First-principles data

Ti$_6$MoCo (space group I4/mmm) | r2SCAN | Ti 3d orbital occupancy per atom 2.9 | DOS-weighted average of E − E$_F$ over occupied Ti 3d states -1.30 eV | Mo 4d orbital occupancy per atom 5.7 | DOS-weighted average of E − E$_F$ over occupied Mo 4d states -1.82 eV | Co 3d orbital occupancy per atom 7.8 | DOS-weighted average of E − E$_F$ over occupied Co 3d states -2.13 eV